Computed values

1. RuCoMg2As2 [Ibam]: r²SCAN bulk modulus K 108 GPa
2. Ru3Nb [P63/mmc]: r²SCAN bulk modulus K 287 GPa
3. In4P6N12S [Cm]: r²SCAN bulk modulus K 64 GPa
4. MnSr2S2F2 [P-4m2]: r²SCAN bulk modulus K 62 GPa
5. Ga4Y2Sr6O15 [C2]: r²SCAN bulk modulus K 94 GPa
6. KC3O4N5 [P21/c]: r²SCAN bulk modulus K 14 GPa
7. DyPd2Ge2 [I4/mmm]: r²SCAN bulk modulus K 125 GPa
8. VTaSe4 [C2/m]: r2SCAN+rVV10 bulk modulus K 37 GPa